Crystal  Symmetry  Theory  Formation energy referenced to the P2/m phases of ScIn2AlN4 and ScGa2AlN4 [meV atom⁻¹]
ordered Sc0.25In0.25Ga0.25Al0.25N  P2/m  DFT-PBE  -6.357